Computed values

formula  space group  system  functional  binding energy of the lowest singlet exciton by the Bethe-Salpeter equation [eV]  height of the first bright exciton above the lowest singlet [meV]  total oscillator strength of the first bright exciton [per nm³]  best-polarised oscillator strength of the first bright exciton [per nm³]  height of the lowest singlet exciton above the lowest triplet [meV]
ZrInKBr₆  R3, rhombohedral  gap: HSE06  the Bethe-Salpeter equation (on r²SCAN's bands)  0.872  22  0.63  1.0  115.9